Simulation summary

HfZr$_2$Se$_6$ [No. 12], atomically thin sheet, 2L / PBE+D3(BJ) / ionization potential (IP): 5.47 eV
MgSbSe$_3$ [No. 148], atomically thin sheet, 3L / r²SCAN+D4 / ionization potential (IP): 6.22 eV
Ca2PbO4 [Pbam], (010) surface, 4.9 Å film / r2SCAN / ionization potential (IP): 5.17 eV
Mg$_2$PCl(11-20) slab [No. 187], slab thickness = 13.4 Å / PBEsol / ionization potential (IP): 4.97 eV